Ac1 O3 Ti1 (Pm-3m); r²SCAN; crystal density: 8.40 g/cm³; formation energy ΔEcp relative to the most competing phases: 5 meV atom⁻¹; energy of cohesion: 6.85 eV per atom; D(EF): 0.35 per eV per atom
As4 Be1 Cd1 Si2 (I-4); r²SCAN; crystal density: 4.64 g/cm³; formation energy ΔEcp relative to the most competing phases: 43 meV atom⁻¹; energy of cohesion: 3.41 eV per atom
Al3 As1 Se3 (Cm); r²SCAN; crystal density: 3.79 g/cm³; formation energy ΔEcp relative to the most competing phases: 10 meV atom⁻¹; energy of cohesion: 3.92 eV per atom
O3 Sn2 (R-3); rev-vdW-DF2; crystal density: 5.46 g/cm³; formation energy ΔEcp relative to the most competing phases: 43 meV atom⁻¹
Ac1 Bi2 Pd2 (P2_1/m); r2SCAN+rVV10; crystal density: 11.26 g/cm³; formation energy ΔEcp relative to the most competing phases: -15 meV atom⁻¹; energy of cohesion: 4.32 eV per atom; D(EF): 0.43 per eV per atom
CuHg2Se3 (Imm2); r²SCAN; crystal density: 7.49 g/cm³; formation energy ΔEcp relative to the most competing phases: 32 meV atom⁻¹; D(EF): 0.50 per eV per atom
Zr3CuC (Cmcm); r²SCAN; crystal density: 6.75 g/cm³; formation energy ΔEcp relative to the most competing phases: -9 meV atom⁻¹; energy of cohesion: 6.24 eV per atom; D(EF): 0.49 per eV per atom
As1 C2 Ti3 (P6_3/mmc); r²SCAN; crystal density: 5.51 g/cm³; formation energy ΔEcp relative to the most competing phases: -6 meV atom⁻¹; energy of cohesion: 6.36 eV per atom; D(EF): 0.57 per eV per atom
Cd3 S1 Te2 (Cmc2_1); r2SCAN+rVV10; crystal density: 5.56 g/cm³; formation energy ΔEcp relative to the most competing phases: 14 meV atom⁻¹; energy of cohesion: 2.60 eV per atom
Au4 Pt5 (I4/mmm); r²SCAN; crystal density: 20.07 g/cm³; formation energy ΔEcp relative to the most competing phases: 52 meV atom⁻¹; energy of cohesion: 4.63 eV per atom; D(EF): 0.63 per eV per atom
P4 Si1 Sr4 (P-43n); r2SCAN+rVV10; crystal density: 3.50 g/cm³; formation energy ΔEcp relative to the most competing phases: -59 meV atom⁻¹; energy of cohesion: 4.21 eV per atom
Ga1 Hf2 Sb3 (P-4m2); r²SCAN; crystal density: 9.91 g/cm³; formation energy ΔEcp relative to the most competing phases: -18 meV atom⁻¹; energy of cohesion: 4.38 eV per atom; D(EF): 0.34 per eV per atom